Simulation summary

At the r2SCAN level, the C-site vacancy in the interface region of SiO2 on a 4H-SiC(1-100) substrate (2.1 Å inside the 4H-SiC as measured from interface 2, site with 4 bonds to Si) (remark: one site in one model; the same calculation in HSE06 missed its lab check) shows a defect level (0/-1) above E_V of 4H-SiC of 2.19 eV and a defect level (-1/-2) above E_V of 4H-SiC of 2.53 eV.